Calculations on a Zn atom (neighbours O at 1.95, 1.98, 2.07 and 2.11 Å; H at 1.69 Å; nearest metal Zn at 2.72 Å; 1.69 Å from the defect) at interstitial H (charge 0; as H on metal; nearest metals Zn at 1.7 Å, Ga at 2.2 Å, Zn at 2.8 Å, Ga at 2.8 Å and Ga at 3.0 Å) in amorphous InGaZnO4 with HSE06 on r2SCAN geometries (remark: a learned potential made the glass; the isotropic part lacks core polarization; this form is never the stable one in HSE06) yield an A_iso(⁶⁷Zn) of -64.1 MHz, a principal value of A(⁶⁷Zn) with the smallest magnitude of -47.2 MHz, a ⁶⁷Zn HFC tensor principal value of intermediate magnitude of -62.7 MHz and a largest-magnitude principal component of the zinc-67 hyperfine interaction of -82.2 MHz.